{"compound": "MnNiCl4", "space_group": "Cmmm, No. 65", "system": "strained +0.75% in shear between [001] and [010]", "method": "hybrid DFT (HSE06)", "magnetic moment per atom [μB/atom]": 0.50}